Computed values

When rhombohedral F8HgMg4Zn3 (R-3m) is calculated with DFT-HSE06 (remark: doubtful: it includes the strain energy of another functional's geometry), the E_f is -2.53 eV atom⁻¹.
When a Lu-for-Y substitution (site 2 of 4) in orthorhombic CuSn8Y4 (Pmm2) (1 out of 8) is calculated with DFT-r2SCAN, the energy of substitution is 0.43 eV.